DFT results

Calculations on gaseous WOCl3(NCMe) (name: (acetonitrile)trichlorooxotungsten) with ωB97M-V//ωB97X-D3(BJ) (remark: not checked against measurements; a ground state's spin is unsure) yield an adiabatic electron affinity (EA_a) of 1.81 eV. With ωB97M-V//ωB97X-D3(BJ), we obtain for gaseous CH3OC(CF3)2 (remark: not checked against measurements) an adiabatic electron affinity (EA_a) of 2.21 eV.